First-principles data

Formula, Space group, Case, Theory, Remark, Result
S₂ScTa, P-6m2, -, TPSS, doubtful: it includes the strain energy of another functional's geometry, E_f -1.0 eV per atom
Al₂In₃P₅, R3m, under uniaxial strain of +0.8% in the [0001] direction, GGA-PBEsol, -, average lateral strain -0.183 %
S₂Se₄Sn₃, P3m1, "[1-100] axis strained by +1.5%, remaining dimensions unchanged", HSE06@PBE, -, calculated smallest direct gap 1.657 eV
O₄TiV, Cmmm, under biaxial strain of +2% in the (001) plane, GGA-PBE, -, maximum distance from O to its first-shell neighbors 2.074 angstrom; (001) out-of-plane strain -1.068 %
Hf2Ta3C5, C2/m, "-3% uniaxial strain along [010], other dimensions held", GGA-PBE, -, average nearest-neighbor distance ⟨dNN⟩ 2.207 angstrom; shortest Hf–X distance (X in the first shell) 2.207 angstrom; maximum distance from Hf to its first-shell neighbors 2.304 angstrom
Sb₃ScSeTe₅, Pm, -, DFT-LDA, -, orientationally averaged effective hole mass (harmonic average) 0.110 m₀
Ni₂O₄Sr, Pnma, -, r²SCAN, -, magnetization M 0.3 μB/atom
GeO₇Sc₂Si, Cm, -, WC, -, conduction-band effective mass 2.34 m₀
GeNi₂Si, Pmm2, under uniaxial strain of +1.6% in the [001] direction, DFT-LDA, -, DOS near EF (about ±0.2 eV) 0.316 states/eV per atom; average vF 5.931 10⁵ m/s
AlGaN₂, Pmc2₁, -, DFT-LDA, -, conduction-band effective mass 0.25 m₀
alpha-SnO, P4/nmm, +1.2% biaxial strain in the (001) plane, PBE+D3, without LO-TO splitting, highest phonon wavenumber at q = 0 (without LO–TO splitting) 428 1/cm
SSeZr, P6₃mc, -, PBE+D3(BJ), doubtful, c-axis length 12.19 angstrom